{"formula": "Al3Zn8Ag2", "sg": "P2/m", "xc": "r²SCAN", "λ at the reflectance dip [nm]": 580, "reflectance at the local minimum of the reflection spectrum [%]": 76}
{"formula": "C6H8FeN10O2S2", "sg": "C2/c", "xc": "r2SCAN+rVV10", "λ at the reflectance dip [nm]": 420, "reflectance at the local minimum of the reflection spectrum [%]": 6}
{"formula": "HfZrIr6", "sg": "P4/mmm", "xc": "r²SCAN", "λ at the reflectance dip [nm]": 530, "reflectance at the local minimum of the reflection spectrum [%]": 47}
{"formula": "Al9Co2Sr", "sg": "I4_1/amd", "xc": "r²SCAN", "λ at the reflectance dip [nm]": 460, "reflectance at the local minimum of the reflection spectrum [%]": 53}
{"formula": "DyPd2In", "sg": "Fm-3m", "xc": "r²SCAN", "λ at the reflectance dip [nm]": 460, "reflectance at the local minimum of the reflection spectrum [%]": 20}
{"formula": "Ga2YLa2", "sg": "P4/mbm", "xc": "r²SCAN", "λ at the reflectance dip [nm]": 600, "reflectance at the local minimum of the reflection spectrum [%]": 44}
{"formula": "Zn3AgY", "sg": "Cmcm", "xc": "r²SCAN", "λ at the reflectance dip [nm]": 430, "reflectance at the local minimum of the reflection spectrum [%]": 38}
{"formula": "IrIn3F", "sg": "Cmmm", "xc": "r2SCAN+rVV10", "λ at the reflectance dip [nm]": 590, "reflectance at the local minimum of the reflection spectrum [%]": 11}
{"formula": "Ru5ZrSc2B2", "sg": "P4/mbm", "xc": "r²SCAN", "λ at the reflectance dip [nm]": 620, "reflectance at the local minimum of the reflection spectrum [%]": 41}
{"formula": "CaPt2SnSi", "sg": "P4/nmm", "xc": "r²SCAN", "λ at the reflectance dip [nm]": 400, "reflectance at the local minimum of the reflection spectrum [%]": 33}
{"formula": "GaRhMg3", "sg": "Pmmn", "xc": "r²SCAN", "λ at the reflectance dip [nm]": 570, "reflectance at the local minimum of the reflection spectrum [%]": 55}
{"formula": "RhHf2", "sg": "Fd-3m", "xc": "r²SCAN", "λ at the reflectance dip [nm]": 560, "reflectance at the local minimum of the reflection spectrum [%]": 47}
{"formula": "In4Se", "sg": "I4/m", "xc": "r2SCAN+rVV10", "λ at the reflectance dip [nm]": 680, "reflectance at the local minimum of the reflection spectrum [%]": 68}
{"formula": "Sc2RhCu", "sg": "Fm-3m", "xc": "r²SCAN", "λ at the reflectance dip [nm]": 470, "reflectance at the local minimum of the reflection spectrum [%]": 30}
{"formula": "BaAuIn", "sg": "P-62m", "xc": "r²SCAN", "λ at the reflectance dip [nm]": 460, "reflectance at the local minimum of the reflection spectrum [%]": 40}
{"formula": "In2Zn2Ba", "sg": "I4/mmm", "xc": "r²SCAN", "λ at the reflectance dip [nm]": 720, "reflectance at the local minimum of the reflection spectrum [%]": 50}
{"formula": "Cd6NaF12", "sg": "R-3", "xc": "r²SCAN", "λ at the reflectance dip [nm]": 550, "reflectance at the local minimum of the reflection spectrum [%]": 0.0}
{"formula": "Cu3BaP3", "sg": "Pm-3n", "xc": "r²SCAN", "λ at the reflectance dip [nm]": 450, "reflectance at the local minimum of the reflection spectrum [%]": 12}
{"formula": "Ag3Sr2Ge", "sg": "Pmm2", "xc": "r²SCAN", "λ at the reflectance dip [nm]": 660, "reflectance at the local minimum of the reflection spectrum [%]": 43}
{"formula": "NaDyPd6O8", "sg": "Pm-3", "xc": "r²SCAN", "λ at the reflectance dip [nm]": 500, "reflectance at the local minimum of the reflection spectrum [%]": 30}
{"formula": "Au2RuY3", "sg": "P4/mmm", "xc": "r²SCAN", "λ at the reflectance dip [nm]": 410, "reflectance at the local minimum of the reflection spectrum [%]": 31}
{"formula": "Nb2AuAgSe4", "sg": "P-3m1", "xc": "r²SCAN", "λ at the reflectance dip [nm]": 510, "reflectance at the local minimum of the reflection spectrum [%]": 30}
{"formula": "ordered Mg0.5Zn2.5Ga", "sg": "Immm", "xc": "r²SCAN", "λ at the reflectance dip [nm]": 520, "reflectance at the local minimum of the reflection spectrum [%]": 70}
{"formula": "CuPd4Ba2Sb3", "sg": "P-4m2", "xc": "r²SCAN", "λ at the reflectance dip [nm]": 450, "reflectance at the local minimum of the reflection spectrum [%]": 32}
{"formula": "Al2Fe3W", "sg": "P4/mmm", "xc": "r²SCAN", "λ at the reflectance dip [nm]": 400, "reflectance at the local minimum of the reflection spectrum [%]": 43}
{"formula": "Ti8Nb", "sg": "I4/mmm", "xc": "r²SCAN", "λ at the reflectance dip [nm]": 510, "reflectance at the local minimum of the reflection spectrum [%]": 50}
{"formula": "Al2AgCu5", "sg": "Pbam", "xc": "r²SCAN", "λ at the reflectance dip [nm]": 560, "reflectance at the local minimum of the reflection spectrum [%]": 42}
{"formula": "Sr2Au2Ga", "sg": "C2/m", "xc": "r²SCAN", "λ at the reflectance dip [nm]": 470, "reflectance at the local minimum of the reflection spectrum [%]": 44}
{"formula": "La2MgAl", "sg": "Fm-3m", "xc": "r²SCAN", "λ at the reflectance dip [nm]": 560, "reflectance at the local minimum of the reflection spectrum [%]": 58}
{"formula": "Mo5SiP2", "sg": "Immm", "xc": "r²SCAN", "λ at the reflectance dip [nm]": 540, "reflectance at the local minimum of the reflection spectrum [%]": 49}
{"formula": "YLaSi", "sg": "P4/nmm", "xc": "r²SCAN", "λ at the reflectance dip [nm]": 440, "reflectance at the local minimum of the reflection spectrum [%]": 43}
{"formula": "Ba2RhIrSn4", "sg": "Amm2", "xc": "r²SCAN", "λ at the reflectance dip [nm]": 560, "reflectance at the local minimum of the reflection spectrum [%]": 37}